Within PET-MAD-S 1.6 (machine-learned potential), ordered AlP0.5As0.5 (P-4m2) (+1.2% uniaxial strain along [001]) is found to have an energy relative to the unstrained cell of 0.806 meV/atom and a uniaxial stress, positive in tension of 0.979 GPa. Within OFR2, ordered ZrCuGe0.5Si0.5P (P-4m2) is found to have a density of states within about 0.2 eV of the Fermi level of 0.147 states/eV per atom. Within r²SCAN+D3(BJ)-ATM, Ta5VC3 (P3m1) is found to have a volume of 13 Å³/atom. Mg3Pd4Al2 (P-3m1) was studied in DFT-PBEsol, where its lowest optical phonon at the zone centre (negative if imaginary) equals 76.29 cm⁻¹, its resistivity from phonons at 300 K (in the basal plane) equals 7.632 μΩ cm, its resistivity from phonons at 300 K (along c) equals 12.74 μΩ cm, its electron-phonon coupling constant λ equals 0.354 and its electrons' mean free path at 300 K equals 13.10 nm.